Simulation summary

Formula, Symmetry, System, Functional, Remark, Defect formation enthalpy ΔHf [eV]
VRu3Si2, P4/mmm, "neutral Vac_Ru (14-fold site), 24-atom cell, chemical potentials of the pure elements", HSE06, doubtful: it includes the strain energy of another functional's geometry, 2.83